Computed values

When the aqueous cleavage of the Si-H bond of Si-H at a corner of a ten-atom cage cut from silicon and capped with H, as on a (111) face (a cluster model of silicon) by HF2⁻ with NH4⁺ (reactants plus 3 explicit H2O, preformed etchant complex conc. 1 M, direct non-adduct route) is calculated with ωB97M-V/C-PCM//B3LYP-D4 (remark: this method missed its lab check), the ΔG of the reactant complex vs. separated reactants (25 °C) is 37.5 kJ/mol, the ΔG‡ vs. separated reactants (Si–F formation, Si–H cleavage, H transfer, 25 °C) is 133.4 kJ/mol and the relative free energy of the product complex (PC) at 25 °C, with the sum of the isolated reactants set to zero is 3.8 kJ/mol. We ran LC-ωPBE-D3(BJ)/SMD//B3LYP-D4 on oxidation of the Si-Si bond of SiF3-SiH3 (Si cluster model) by H2O2(aq) with F⁻(aq) (3 extra explicit H2O, preassociated etchant at 1 mol/L, multistep oxidation) (remark: this method missed its lab check) and found that its ΔG of the reactant complex vs. separated reactants (25 °C) is 25.0 kJ/mol, its relative free energy ΔG of the adduct IM1 at 25 °C (separated reactants taken as zero) is -27.1 kJ/mol, its free energy of intermediate 2 (an adduct) with respect to the isolated reactants at 25 °C is 23.4 kJ/mol, its relative free energy of the third TS with respect to the separated reactants, Si-O forms, Si-Si breaks, O-O breaks and H transfers, 25 °C is 53.0 kJ/mol and its relative free energy of the product complex (PC) at 25 °C, with the sum of the isolated reactants set to zero is -562.9 kJ/mol. When the aqueous cleavage of the Si-P bond of Si(OH)3-PH2 (a cluster model of phosphorus-doped silicon) by OH⁻ (3 further explicit waters, etchant at 1 mol/L, associative path) is calculated with DLPNO-CCSD(T)/CBS//B3LYP-D4 plus ωB97M-V/SMD solvation (remark: this method missed its lab check), the ΔG of the reactant complex vs. separated reactants (25 °C) is -15.0 kJ/mol, the Gibbs energy of activation for TS1 measured from the separated reactants (Si-O formation and H transfer, 25 °C) is 42.2 kJ/mol, the relative free energy ΔG of the adduct IM1 at 25 °C (separated reactants taken as zero) is 9.1 kJ/mol, the G(INT2) − G(separated reactants) at 25 °C (bond broken, new group on the center) is -39.7 kJ/mol, the G_rel of the 3rd TS (H transfer, T = 25 °C, zero at separated reactants) is -27.5 kJ/mol and the relative free energy of the product complex (PC) at 25 °C, with the sum of the isolated reactants set to zero is -92.9 kJ/mol. When the aqueous oxidation of the Si-Si bond of SiH3-SiH3 (a cluster model of silicon) by HO2⁻ (1 further explicit water, etchant at 1 mol/L, multistep oxidation) is calculated with LC-ωPBE-D3(BJ)/SMD//B3LYP-D4 (remark: this method missed its lab check; with so few waters the separated reactants lie too high, so the etchant seems too reactive), the ΔG of the reactant complex vs. separated reactants (25 °C) is 31.9 kJ/mol, the Gibbs free energy of the intermediate (bond intact) relative to the separated reactants at 25 °C is 16.5 kJ/mol, the TS2 free energy at 25 °C referenced to infinitely separated reactants (Si-O bond making, Si-Si and O-O bond breaking) is 60.9 kJ/mol and the relative free energy of the product complex (PC) at 25 °C, with the sum of the isolated reactants set to zero is -495.1 kJ/mol. We ran LC-ωPBE-D3(BJ)/SMD//B3LYP-D4 on the splitting in aqueous solution, by the F⁻ anion with the NH4⁺ cation, of the Si–N bond in the Si(NHSiH3)2(NH2)-NH2 cluster used to model silicon nitride (3 more waters included explicitly, 1 mol dm⁻³ etchant with its components already associated, proceeds associatively) (remark: this method missed its lab check) and found that its ΔG of the reactant complex vs. separated reactants (25 °C) is 18.7 kJ/mol, its ΔG‡(TS1) vs. separated reactants (Si–F formation, 25 °C) is 44.9 kJ/mol, its relative free energy ΔG of the adduct IM1 at 25 °C (separated reactants taken as zero) is -11.2 kJ/mol, its free energy of intermediate 2 (an adduct) with respect to the isolated reactants at 25 °C is -10.8 kJ/mol, its relative free energy of TS2 at 25 °C (Si-N cleavage, separated reactants taken as zero) is 15.7 kJ/mol and its relative free energy of the product complex (PC) at 25 °C, with the sum of the isolated reactants set to zero is -51.6 kJ/mol. We ran ωB97M-V/C-PCM//B3LYP-D4 on the aqueous cleavage of the Si-O bond of Si-OH at a corner of the cube Si8O12, whose other corners bear H (a cluster model of SiO2) by water (helped by H3PO4) (1 M etchant, 3 more waters treated explicitly, associative channel) (remark: this method missed its lab check) and found that its ΔG of the reactant complex vs. separated reactants (25 °C) is 19.3 kJ/mol, its first transition-state Gibbs energy referenced to infinitely separated reactants (silicon–oxygen bond formation and 2 hydrogen transfers, 25 °C) is 87.7 kJ/mol, its relative free energy of TS2 at 25 °C (Si-O cleavage, separated reactants taken as zero) is 70.1 kJ/mol and its relative free energy of the product complex (PC) at 25 °C, with the sum of the isolated reactants set to zero is 22.9 kJ/mol. When the aqueous oxidation of the Si-Si bond of Si(OH)2-Si on an edge of a ten-atom cage cut from silicon and capped with H, as on a (100) face (a cluster model of silicon) by H2O2 with F⁻ (3 further explicit waters, etchant at 1 mol/L, its parts already together, multistep oxidation) is calculated with r²SCAN-D4/SMD//B3LYP-D4 (remark: this method missed its lab check), the ΔG of the reactant complex vs. separated reactants (25 °C) is -7.9 kJ/mol, the ΔG‡(TS1) vs. separated reactants (Si–F formation, 25 °C) is 32.7 kJ/mol, the relative free energy ΔG of the adduct IM1 at 25 °C (separated reactants taken as zero) is 12.9 kJ/mol, the G(TS2) − G(separated reactants) for the Si–Si bond-breaking step at 25 °C is 23.1 kJ/mol, the G(INT2) − G(separated reactants) at 25 °C (bond broken, new group on the center) is -1.2 kJ/mol and the Gibbs energy of the third transition state relative to the separated reactants (Si-O forms, O-O breaks and 2 H transfers, 25 °C) is 20.7 kJ/mol. We ran r²SCAN-D4/SMD//B3LYP-D4 on Si–O bond cleavage in Si(OSiH3)(OH)2-OSiH3 (a cluster model of SiO2) by H3PO4 in aqueous solution (cluster-continuum, 1 added explicit waters, etchant at 1 M, addition–elimination via an adduct) (remark: this method missed its lab check) and found that its ΔG of the reactant complex vs. separated reactants (25 °C) is 10.0 kJ/mol, its ΔG‡(TS1) vs. separated reactants (Si–O formation, 25 °C) is 43.5 kJ/mol, its relative free energy ΔG of the adduct IM1 at 25 °C (separated reactants taken as zero) is 35.4 kJ/mol, its G_rel of the 2nd TS (H transfer, 25 °C, reference: reactants at infinite separation) is 70.8 kJ/mol, its free energy of intermediate 2 (an adduct) with respect to the isolated reactants at 25 °C is 59.9 kJ/mol and its ΔG(TS3, Si–O cleavage) vs. separated reactants at 25 °C is 61.8 kJ/mol. We ran DLPNO-CCSD(T)/CBS//B3LYP-D4 plus ωB97M-V/SMD solvation on the aqueous cleavage of the Si-C bond of Si(OH)F2-CH3 (a cluster model of a low-k organosilicate) by two HF (3 further explicit waters, etchant at 1 mol/L, its parts already together, associative path) (remark: this method missed its lab check) and found that its ΔG of the reactant complex vs. separated reactants (25 °C) is 35.1 kJ/mol, its Gibbs free energy of the intermediate (adduct) relative to the separated reactants at 25 °C is 50.3 kJ/mol, its free energy of the second transition state (Si–C bond breaking, 3 hydrogen transfers) with respect to the isolated reactants at 25 °C is 147.7 kJ/mol and its relative free energy of the product complex (PC) at 25 °C, with the sum of the isolated reactants set to zero is -93.3 kJ/mol. We ran r²SCAN-D4/SMD//B3LYP-D4 on the rupture of the Si–N linkage of the SiF2-NH moiety in a ring-shaped silicon nitride model cluster, SiF2NH(SiH2NH)3, by the OH⁻ ion in water (1 M etchant, 3 more waters treated explicitly, associative channel) (remark: this method missed its lab check) and found that its ΔG of the reactant complex vs. separated reactants (25 °C) is 24.4 kJ/mol, its ΔG‡(TS1) vs. separated reactants (Si–O formation, 25 °C) is 37.5 kJ/mol, its relative free energy ΔG of the adduct IM1 at 25 °C (separated reactants taken as zero) is 21.4 kJ/mol, its free energy of intermediate 2 (an adduct) with respect to the isolated reactants at 25 °C is -44.9 kJ/mol, its ΔG(INT3, adduct) vs. separated reactants at 25 °C is 0.7 kJ/mol and its Gibbs free energy of TS4 (Si–N cleavage and H transfer) relative to the separated reactants at 25 °C is 7.9 kJ/mol. We ran r²SCAN-D4/SMD//B3LYP-D4 on OH⁻ attack on an In(OH)2(H2O)-OIn(OH)2(H2O) cluster representing In2O3 with In–O bond rupture in aqueous medium (3 extra explicit H2O, [etchant] = 1 M, hydrolysis pathway) (remark: this method missed its lab check; includes the metal's uptake of water; the metal may hold too few waters; forms with a further bridge, which can be much lower, were left out) and found that its ΔG of the reactant complex vs. separated reactants (25 °C) is -75.5 kJ/mol and its relative free energy of the product complex (PC) at 25 °C, with the sum of the isolated reactants set to zero is -55.3 kJ/mol. We ran r²SCAN-D4/SMD//B3LYP-D4 on the aqueous cleavage of the Si-O bond of Si(OH)3-OCH3 (a cluster model of deposited SiO2) by water (helped by H3PO4) (3 further explicit waters, etchant at 1 mol/L, associative path) (remark: this method missed its lab check) and found that its ΔG of the reactant complex vs. separated reactants (25 °C) is 9.9 kJ/mol, its Gibbs energy of activation for TS1 measured from the separated reactants (Si-O formation and H transfer, 25 °C) is 57.1 kJ/mol, its Gibbs free energy of the intermediate (adduct) relative to the separated reactants at 25 °C is 56.2 kJ/mol and its relative free energy of the product complex (PC) at 25 °C, with the sum of the isolated reactants set to zero is 8.6 kJ/mol. We ran PBE0-D3(BJ)/SMD//B3LYP-D4 on H2O2-induced Ti–N bond breaking without O–O dissociation at an oxidized titanium nitride surface in water (cluster model: TiF3-NH2) (3 additional explicit water molecules, 1 M etchant, pathway in which the metal first binds the incoming group) (remark: this method missed its lab check; includes the metal's uptake of water; the metal may hold too few waters) and found that its ΔG of the reactant complex vs. separated reactants (25 °C) is -91.4 kJ/mol, its relative free energy ΔG of IM1 at 25 °C (bond still intact, new ligand other than water at the metal centre, separated reactants taken as zero) is -82.7 kJ/mol, its G(TS2, 3 H transfers) − G(separated reactants) at 25 °C is -68.3 kJ/mol, its G_rel of intermediate 2 after coordination of a new non-water ligand to the metal and before bond cleavage (25 °C, reference: separated reactants) is -106.1 kJ/mol, its Gibbs energy of the third activated complex (breaking of the Ti-N bond and transfer of H) minus that of the separated reactants at 25 °C is -65.8 kJ/mol and its relative free energy of the product complex (PC) at 25 °C, with the sum of the isolated reactants set to zero is -126.7 kJ/mol. When the aqueous cleavage of the Ge-N bond of GeF3-NHGe(OH)3 (a cluster model of the oxidised surface of a nitride of Ge) by HCl (3 further explicit waters, etchant at 1 mol/L, its parts already together, associative path) is calculated with r²SCAN-D4/SMD//B3LYP-D4 (remark: this method missed its lab check), the ΔG of the reactant complex vs. separated reactants (25 °C) is 14.8 kJ/mol, the relative free energy ΔG of the adduct IM1 at 25 °C (separated reactants taken as zero) is -26.4 kJ/mol, the G_rel of the 2nd TS (H transfer, 25 °C, reference: reactants at infinite separation) is -22.9 kJ/mol, the free energy of intermediate 2 (an adduct) with respect to the isolated reactants at 25 °C is -28.7 kJ/mol, the free-energy change at 25 °C on going from the isolated reactants to the third transition state (formation of the Ge-O bond) is -20.4 kJ/mol and the ΔG(INT3, adduct) vs. separated reactants at 25 °C is -73.5 kJ/mol. When the aqueous oxidation of the Ge-Ge bond of GeH3-GeH3 (a cluster model of germanium) by H2O2 with NH3 (3 extra waters included explicitly, relative to the preassociated etchant at 1 M, single-step oxidation path) is calculated with ωB97M-V/C-PCM//B3LYP-D4 (remark: this method missed its lab check), the ΔG of the reactant complex vs. separated reactants (25 °C) is 40.2 kJ/mol, the Gibbs energy of the transition state relative to the separated reactants (2 Ge-O bonds form, Ge-Ge breaks and O-O breaks, 25 °C) is 147.0 kJ/mol and the relative free energy of the product complex (PC) at 25 °C, with the sum of the isolated reactants set to zero is -309.4 kJ/mol. When the wet-etch step in which aqueous OH⁻ cleaves Si(OH)3-F at the Si-F bond (1 M etchant, 6 more waters treated explicitly, associative channel) is calculated with ωB97M-V/SMD//B3LYP-D4 (remark: this method missed its lab check), the ΔG of the reactant complex vs. separated reactants (25 °C) is -32.2 kJ/mol, the Gibbs energy of activation for TS1 measured from the separated reactants (Si-O formation and H transfer, 25 °C) is 26.5 kJ/mol, the Gibbs free energy of the intermediate (adduct) relative to the separated reactants at 25 °C is -25.5 kJ/mol, the relative free energy of TS2 at 25 °C (Si-F cleavage, separated reactants taken as zero) is -4.8 kJ/mol and the relative free energy of the product complex (PC) at 25 °C, with the sum of the isolated reactants set to zero is -42.9 kJ/mol. When F⁻ attack on a Si(OSiH3)(OH)2-OSiH3 cluster representing SiO2 with Si–O bond rupture in aqueous medium (cluster-continuum, 1 added explicit waters, etchant at 1 M, addition–elimination via an adduct) is calculated with r²SCAN-D4/SMD//B3LYP-D4 (remark: this method missed its lab check; with so few waters the separated reactants lie too high, so the etchant seems too reactive), the ΔG of the reactant complex vs. separated reactants (25 °C) is -26.9 kJ/mol, the ΔG‡(TS1) vs. separated reactants (Si–F formation, 25 °C) is -2.3 kJ/mol, the Gibbs free energy of the intermediate (adduct) relative to the separated reactants at 25 °C is -19.6 kJ/mol, the relative free energy of TS2 at 25 °C (Si-O cleavage, separated reactants taken as zero) is 19.5 kJ/mol and the relative free energy of the product complex (PC) at 25 °C, with the sum of the isolated reactants set to zero is -14.4 kJ/mol. We ran r²SCAN-D4/SMD//B3LYP-D4 on the H3PO4-mediated scission of the Si–O bond of Si(CH2CH2CF3)(OH)2-OSiH3, a cluster model of a low-κ film or a silane monolayer, in water (1 M etchant, 3 more waters treated explicitly, associative channel) (remark: this method missed its lab check) and found that its ΔG of the reactant complex vs. separated reactants (25 °C) is 8.6 kJ/mol, its first transition-state Gibbs energy referenced to infinitely separated reactants (silicon–oxygen bond formation and 2 hydrogen transfers, 25 °C) is 72.3 kJ/mol, its Gibbs free energy of the intermediate (adduct) relative to the separated reactants at 25 °C is 67.2 kJ/mol and its relative free energy of the product complex (PC) at 25 °C, with the sum of the isolated reactants set to zero is 18.1 kJ/mol. We ran PBE0-D3(BJ)/SMD//B3LYP-D4 on the aqueous oxidation of the Si-Si bond of SiH2(NH2)-SiH3 (a cluster model of silicon-rich nitride) by HO2⁻ (3 further explicit waters, etchant at 1 mol/L, multistep oxidation) (remark: this method missed its lab check) and found that its ΔG of the reactant complex vs. separated reactants (25 °C) is 12.4 kJ/mol, its ΔG‡(TS1) vs. separated reactants (Si–O formation, 25 °C) is 30.8 kJ/mol, its G(INT1) − G(separated reactants) at 25 °C with the bond intact is 20.7 kJ/mol, its ΔG of TS2 relative to the separated reactants (Si–O formation and Si–O cleavage, 25 °C) is 40.9 kJ/mol, its free energy of intermediate 2 (an adduct) with respect to the isolated reactants at 25 °C is 9.0 kJ/mol and its Gibbs energy of the third transition state relative to the separated reactants (Si-O forms, Si-Si breaks and O-O breaks, 25 °C) is 28.4 kJ/mol. We ran LC-ωPBE-D3(BJ)/SMD//B3LYP-D4 on the aqueous cleavage of the Si-Si bond of Si(OH)3-SiF3 (a cluster model of silicon) by HF (3 further explicit waters, etchant at 1 mol/L, associative path) (remark: this method missed its lab check) and found that its ΔG of the reactant complex vs. separated reactants (25 °C) is 15.5 kJ/mol, its first transition-state Gibbs energy referenced to infinitely separated reactants (silicon–fluorine bond formation and 2 hydrogen transfers, 25 °C) is 35.7 kJ/mol, its relative free energy ΔG of the adduct IM1 at 25 °C (separated reactants taken as zero) is 17.2 kJ/mol, its G(TS2) − G(separated reactants) for the Si–Si bond-breaking step at 25 °C is 53.4 kJ/mol, its G(INT2) − G(separated reactants) at 25 °C (bond broken, new group on the center) is 24.9 kJ/mol and its relative free energy of the product complex (PC) at 25 °C, with the sum of the isolated reactants set to zero is -105.4 kJ/mol. We ran LC-ωPBE-D3(BJ)/SMD//B3LYP-D4 on the Si-N cleavage reaction in silicon nitride wet etching by aqueous OH⁻ (model cluster Si(NH2)3-NH2) (1 M etchant, 4 more waters treated explicitly, associative channel) (remark: this method missed its lab check) and found that its ΔG of the reactant complex vs. separated reactants (25 °C) is 26.0 kJ/mol, its ΔG‡(TS1) vs. separated reactants (Si–O formation, 25 °C) is 64.8 kJ/mol, its relative free energy ΔG of the adduct IM1 at 25 °C (separated reactants taken as zero) is 42.0 kJ/mol, its free energy of intermediate 2 (an adduct) with respect to the isolated reactants at 25 °C is 11.8 kJ/mol, its ΔG(TS3, Si–N cleavage) vs. separated reactants at 25 °C is 17.3 kJ/mol and its relative free energy of the product complex (PC) at 25 °C, with the sum of the isolated reactants set to zero is -43.7 kJ/mol. When the aqueous cleavage of the Si-O bond of SiF3-OHf(OH)3 (a cluster model of a silicate of Hf) by HF2⁻ (3 further explicit waters, etchant at 1 mol/L, associative path) is calculated with PBE0-D3(BJ)/SMD//B3LYP-D4 (remark: this method missed its lab check; includes the metal's uptake of water; the metal may hold too few waters; forms with a further bridge, which can be much lower, were left out), the ΔG of the reactant complex vs. separated reactants (25 °C) is -35.2 kJ/mol, the ΔG‡(TS1) vs. separated reactants (Si–F formation, 25 °C) is -24.2 kJ/mol, the relative free energy ΔG of the adduct IM1 at 25 °C (separated reactants taken as zero) is -56.3 kJ/mol, the free energy of the second transition state (Si–F bond formation and hydrogen transfer) with respect to the isolated reactants at 25 °C is -8.9 kJ/mol, the free energy of intermediate 2 (an adduct) with respect to the isolated reactants at 25 °C is -42.9 kJ/mol and the free energy of the third transition state (2 hydrogen transfers) relative to the isolated reactants at 25 °C is -21.5 kJ/mol. We ran ωB97M-V/C-PCM//B3LYP-D4 on the oxidative attack of aqueous HO2⁻ on the Ge–Si bond of the Ge(OH)F2–SiH3 cluster model of SiGe (multistep oxidation in 1 M etchant with 3 extra explicit solvent waters) (remark: this method missed its lab check) and found that its ΔG of the reactant complex vs. separated reactants (25 °C) is -24.9 kJ/mol, its first transition-state Gibbs energy referenced to infinitely separated reactants (germanium–oxygen bond formation and 2 hydrogen transfers, 25 °C) is 5.6 kJ/mol, its relative free energy ΔG of the adduct IM1 at 25 °C (separated reactants taken as zero) is -2.1 kJ/mol, its relative Gibbs free energy of intermediate 2 at 25 °C (bond broken and not replaced, separated reactants = 0) is -124.7 kJ/mol, its Gibbs energy of the third transition state relative to the separated reactants (2 Ge-O bonds form and O-O breaks, 25 °C) is -54.1 kJ/mol and its relative free energy of the product complex (PC) at 25 °C, with the sum of the isolated reactants set to zero is -520.2 kJ/mol. We ran LC-ωPBE-D3(BJ)/SMD//B3LYP-D4 on aqueous-phase rupture of the Si–Ge linkage in Si(GeH3)2(OH)-GeH3, a cluster mimicking SiGe, by HF2⁻ in the presence of NH4⁺ (3 more waters included explicitly, 1 mol dm⁻³ etchant with its components already associated, proceeds associatively) (remark: this method missed its lab check) and found that its ΔG of the reactant complex vs. separated reactants (25 °C) is 16.1 kJ/mol, its ΔG‡(TS1) vs. separated reactants (Si–F formation, 25 °C) is 66.0 kJ/mol, its relative free energy ΔG of the adduct IM1 at 25 °C (separated reactants taken as zero) is 52.9 kJ/mol, its G(INT2) − G(separated reactants) at 25 °C (bond broken, new group on the center) is 66.2 kJ/mol, its free energy of the third transition state (2 hydrogen transfers) relative to the isolated reactants at 25 °C is 67.2 kJ/mol and its relative free energy of the product complex (PC) at 25 °C, with the sum of the isolated reactants set to zero is -64.8 kJ/mol.